Relaxed structures from a DFT study of these cases:
- solid Cr(CH2tBu)4 (CH2tBu has SMILES CC(C)(C)[CH2-]); molecular crystal, an ordered model of a disordered crystal
- gaseous Cr(CH2tBu)4 (CH2tBu has SMILES CC(C)(C)[CH2-]); an ordered model of a disordered crystal

They can include metastable forms, forms that only their symmetry keeps from distorting, and reference structures, such as a clean host or a free molecule. Many lattices were held, and may come from another functional.

The crystal (CrC20H44, net moment 16 μB), relaxed in rev-vdW-DF2 with the lattice free:
{"group": "Pbca", "cell": {"a": 14.637, "b": 16.502, "c": 18.188}, "sites": [["C", "8c", 0.0045, 0.2152, 0.0581], ["C", "8c", 0.0174, 0.505, 0.7541], ["C", "8c", 0.019, 0.565, 0.6898], ["C", "8c", 0.0222, 0.0817, 0.2228], ["C", "8c", 0.0314, 0.7118, 0.9857], ["C", "8c", 0.0362, 0.1948, 0.4512], ["C", "8c", 0.0372, 0.6366, 0.9357], ["C", "8c", 0.0727, 0.0141, 0.7037], ["C", "8c", 0.1, 0.5171, 0.8053], ["C", "8c", 0.1244, 0.7328, 0.0197], ["C", "8c", 0.1377, 0.0164, 0.0041], ["C", "8c", 0.1611, 0.7142, 0.8063], ["C", "8c", 0.1699, 0.237, 0.7858], ["C", "8c", 0.1958, 0.0079, 0.5213], ["C", "8c", 0.2152, 0.6848, 0.2136], ["C", "8c", 0.2216, 0.5707, 0.4149], ["C", "8c", 0.2293, 0.0051, 0.9634], ["C", "8c", 0.2359, 0.7322, 0.749], ["C", "8c", 0.2379, 0.6677, 0.6883], ["C", "8c", 0.247, 0.081, 0.9159], ["Cr", "8c", 0.1379, 0.6132, 0.8642], ["H", "8c", 0.0086, 0.1609, 0.0228], ["H", "8c", 0.013, 0.1433, 0.4172], ["H", "8c", 0.0158, 0.6283, 0.7091], ["H", "8c", 0.0194, 0.1272, 0.2672], ["H", "8c", 0.0261, 0.1314, 0.5974], ["H", "8c", 0.0356, 0.5932, 0.3148], ["H", "8c", 0.0398, 0.0546, 0.847], ["H", "8c", 0.0399, 0.7006, 0.395], ["H", "8c", 0.0416, 0.5805, 0.9695], ["H", "8c", 0.0427, 0.2484, 0.4151], ["H", "8c", 0.0737, 0.2275, 0.0797], ["H", "8c", 0.0741, 0.5249, 0.1544], ["H", "8c", 0.0813, 0.028, 0.9653], ["H", "8c", 0.0817, 0.5575, 0.657], ["H", "8c", 0.0838, 0.0771, 0.6859], ["H", "8c", 0.0861, 0.0911, 0.1918], ["H", "8c", 0.092, 0.7215, 0.7812], ["H", "8c", 0.096, 0.0277, 0.3511], ["H", "8c", 0.1047, 0.1801, 0.4727], ["H", "8c", 0.117, 0.2472, 0.245], ["H", "8c", 0.118, 0.7146, 0.5567], ["H", "8c", 0.1204, 0.5387, 0.5358], ["H", "8c", 0.1293, 0.0221, 0.4958], ["H", "8c", 0.1311, 0.5032, 0.2388], ["H", "8c", 0.1412, 0.0678, 0.0428], ["H", "8c", 0.1469, 0.6845, 0.188], ["H", "8c", 0.1504, 0.179, 0.8112], ["H", "8c", 0.1516, 0.6818, 0.0521], ["H", "8c", 0.1645, 0.5039, 0.775], ["H", "8c", 0.1656, 0.7404, 0.3513], ["H", "8c", 0.1665, 0.5636, 0.3739], ["H", "8c", 0.1692, 0.2161, 0.329], ["H", "8c", 0.1719, 0.6647, 0.6595], ["H", "8c", 0.1754, 0.7482, 0.9773], ["H", "8c", 0.1872, 0.5464, 0.0559], ["H", "8c", 0.1982, 0.0815, 0.869], ["H", "8c", 0.2053, 0.6241, 0.4488], ["H", "8c", 0.2089, 0.1822, 0.6472], ["H", "8c", 0.2138, 0.0589, 0.5578], ["H", "8c", 0.2146, 0.0834, 0.385], ["H", "8c", 0.2171, 0.6362, 0.2552], ["H", "8c", 0.2334, 0.1369, 0.9482], ["H", "8c", 0.2339, 0.1702, 0.1707], ["H", "8c", 0.2473, 0.107, 0.7107]]}

A free molecule (20 C, 1 Cr and 44 H atoms, net moment 2 μB), relaxed in rev-vdW-DF2:
65
pbc="F F F"
H -0.709 -2.672 -3.825
H -0.018 -3.757 -2.591
H -1.715 -3.96 -3.106
H -0.73 -3.53 -0.133
H -2.052 -2.413 0.299
H -2.389 -3.848 -0.7
H -2.516 -1.004 -3.179
H -3.048 -0.843 -1.487
H -3.469 -2.302 -2.415
H -0.251 3.365 -1.276
H -0.53 2.013 -2.406
H 0.307 3.482 -2.964
H 3.092 0.954 -2.641
H 2.205 1.991 -3.787
H 1.439 0.52 -3.141
H 3.512 2.946 -1.119
H 2.152 3.979 -0.607
H 2.672 3.971 -2.315
H 1.651 -3.195 0.282
H 3.33 -3.03 0.852
H 2.627 -1.784 -0.206
H 2.675 -0.152 3.204
H 3.153 0.072 1.504
H 3.946 -1.178 2.492
H 1.011 -3.498 2.752
H 1.378 -2.215 3.933
H 2.697 -3.215 3.265
H -0.669 3.36 1.128
H -0.044 2.184 2.313
H -1.249 3.396 2.812
H -2.681 1.489 3.71
H -1.544 0.251 3.124
H -3.25 0.202 2.616
H -4.181 1.94 1.011
H -3.146 3.277 0.447
H -3.654 3.204 2.156
H -0.281 -0.472 -2.418
H 0.731 -1.684 -1.59
H 1.377 1.947 0.458
H 2.354 0.695 -0.35
H 0.383 -0.274 2.434
H -0.261 -1.747 1.666
H -1.847 1.484 -0.534
H -2.456 0.051 0.334
C -0.929 -3.215 -2.892
C -1.651 -3.052 -0.505
C -2.677 -1.556 -2.238
C 0.189 2.794 -2.11
C 2.098 1.364 -2.887
C 2.529 3.339 -1.422
C 2.407 -2.471 0.627
C 2.983 -0.681 2.288
C 1.741 -2.719 3.023
C -0.945 2.729 1.988
C -2.404 0.874 2.838
C -3.341 2.596 1.291
C -1.38 -2.243 -1.783
C 1.545 2.188 -1.715
C 1.921 -1.71 1.871
C -2.086 1.765 1.628
C -0.268 -1.195 -1.575
C 1.435 1.31 -0.452
C 0.57 -1.01 1.624
C -1.737 0.895 0.403
Cr 0 0 0

A free molecule (20 C, 1 Cr and 44 H atoms, net moment 2 μB), relaxed in rev-vdW-DF2:
65
pbc="F F F"
H -0.088 -3.585 -2.875
H -1.818 -3.802 -3.257
H -0.93 -2.392 -3.897
H -1.916 -2.701 0.322
H -2.272 -4.017 -0.821
H -0.587 -3.688 -0.344
H -2.706 -0.859 -2.865
H -3.115 -0.997 -1.136
H -3.546 -2.309 -2.258
H -0.275 3.286 -1.456
H -0.5 1.808 -2.424
H 0.346 3.21 -3.123
H 3.178 0.839 -2.42
H 2.337 1.762 -3.691
H 1.569 0.322 -2.981
H 3.461 2.958 -1.05
H 2.047 3.981 -0.683
H 2.653 3.865 -2.358
H 1.846 -3.104 0.146
H 3.491 -2.839 0.776
H 2.698 -1.575 -0.195
H 2.52 -0.267 3.362
H 3.031 0.16 1.71
H 3.896 -1.111 2.606
H 1.16 -3.676 2.541
H 1.387 -2.484 3.848
H 2.803 -3.308 3.137
H -2.044 3.54 0.149
H -0.487 3.287 0.981
H -1.841 4.057 1.843
H -1.733 2.326 3.711
H -0.323 1.614 2.889
H -1.719 0.588 3.316
H -3.993 1.018 2.172
H -4.106 2.194 0.837
H -3.868 2.766 2.511
H -0.351 -0.443 -2.346
H 0.684 -1.672 -1.573
H 1.237 2.002 0.492
H 2.333 0.757 -0.157
H 0.248 -0.541 2.514
H -0.207 -1.951 1.527
H -2.171 1.113 -0.435
H -2.301 -0.131 0.839
C -1.042 -3.054 -3.023
C -1.554 -3.215 -0.583
C -2.773 -1.56 -2.017
C 0.201 2.628 -2.198
C 2.191 1.2 -2.754
C 2.483 3.296 -1.428
C 2.525 -2.347 0.572
C 2.901 -0.678 2.412
C 1.816 -2.87 2.909
C -1.58 3.273 1.113
C -1.422 1.587 2.954
C -3.6 1.974 1.791
C -1.421 -2.244 -1.765
C 1.549 2.096 -1.683
C 1.944 -1.745 1.861
C -2.071 1.902 1.598
C -0.319 -1.193 -1.527
C 1.393 1.308 -0.366
C 0.545 -1.139 1.63
C -1.771 0.808 0.556
Cr -0.025 -0.026 0.067
